Simulation summary

Formula  Space group  System  Functional  Remark  Ionization potential (IP) [eV]  measured
YAgTeS  R-3m, no. 166  (0001)-oriented surface, Ag termination above Te, from the bulk band edges  HSE06  -  5.00  -
KErW2O8  C2/c  (021) surface, ending in O (out of 3 O) over O, K, 2 O (out of 3 O) and W2O, from the bulk band edges  HSE06  4f levels left out  8.41  -
GeVO4  Cmmm  (100) surface, ending in O over GeVO2, from the bulk band edges  HSE06  -  8.05  -
BeGeAs2  I-42d, no. 122  (001)-oriented surface, a half layer of As termination above BeGe, from the bulk band edges  HSE06  -  5.50  -
Ba6Si2O  P21/c, no. 14  (010)-oriented surface, Ba termination above Ba and Si, from the bulk band edges  HSE06  -  1.96  -
CaIr2P2  P3221, no. 154  (10-10)-oriented surface, a half layer of P termination above Ca, from the bulk band edges  HSE06  -  3.72  -
AgOF  P-1, no. 2  (001)-oriented surface, a half layer of O termination above a half layer of O and Ag, from the bulk band edges  r2SCAN  -  5.48  -
MgBeTe2  I-42d, no. 122  (101)-oriented surface, a half layer of Te termination above Mg, from the bulk band edges  HSE06  -  6.44  -
57R-SiC  R3m  (10-11) surface, ending in SiC over SiC, SiC and Si2C2, from the bulk band edges  r2SCAN  -  5.88  SiC (cubic, F-43m): ionisation energy = 7 eV (photoemission threshold)
AgInTeSe  Cc, no. 9  (110)-oriented surface, Ag termination above Te, from the bulk band edges  r²SCAN+rVV10  -  5.17  -
RbLaF4  Pnma, no. 62  (100)-oriented surface, a half layer of F termination above F, from the bulk band edges  r2SCAN  -  8.45  -
SnGeO3  P21/c, no. 14  (100)-oriented surface, O termination above Ge, from the bulk band edges  HSE06  -  6.40  -
Bi2MoO6  Cmce  (110) surface, ending in O over Bi, O and MoO2, from the bulk band edges  r2SCAN  -  7.00  -
YMgScSe4  Imma, no. 74  (001)-oriented surface, a half layer of Mg termination above Sc2Se4, from the bulk band edges  HSE06  -  6.30  -
Ba2NiF6  I4/mmm  (101) surface, ending in half a plane of F over Ba, from the bulk band edges  r²SCAN+U  -  7.23  -
Ru2Ge3  Pbcn  (100) surface, ending in half a plane of Ge over Ge and 2 Ru, from the bulk band edges  HSE06  -  4.59  -
ordered GeSe0.5S1.5  Cm, no. 8  (40-1)-oriented surface, S termination above Se, from the bulk band edges  HSE06  -  6.78  -
CaMn2Bi2  P21/m, no. 11  (100)-oriented surface, Ca termination above 2 Bi, from the bulk band edges  HSE06  -  2.00  -
Ag3NbSe2S2  Cmm2, no. 35  (111)-oriented surface, AgSe (out of Ag2Se) termination above AgNbSeS, from the bulk band edges  r²SCAN+rVV10  -  4.98  -
BaSeF6  R-3m, no. 166  (01-12)-oriented surface, F termination above 2 F, from the bulk band edges  HSE06  -  8.02  -
WSb2O6  P-1  (001) surface, ending in 4 O over 4 Sb, from the bulk band edges  r2SCAN  -  7.24  -
Sr4PtZr3O12  P-1  (010) surface, ending in O over O and Sr2PtZrO2, from the bulk band edges  HSE06  -  6.31  -
Ca2MnO4  I41/acd  (110) surface, ending in O over Ca4Mn2O6, from the bulk band edges  HSE06  -  6.07  -
CsMn2V2O7Cl  Pma2, no. 28  (100)-oriented surface, a half layer of Mn2Cl termination above O, from the bulk band edges  HSE06  -  6.02  -